Computed values

formula & space group & system & theory & theoretical smallest direct gap [eV] \\
\hline
RbCdInCl6 & P312 & (11-20) slab, thickness t = 10.0 Å & HISS & 5.273 \\
InAl3AsSb3 & Cm & (010) slab, thickness t = 6.5 Å & optPBE-vdW & 0.344 \\